Computed values

ordered BaO₄I₁.₅Br₀.₅ (space group No. 5)
functional: r2SCAN
avg. distance from Br to its 2 NNs: 1.728 Å
avg. distance from I to its 2 NNs: 1.869 Å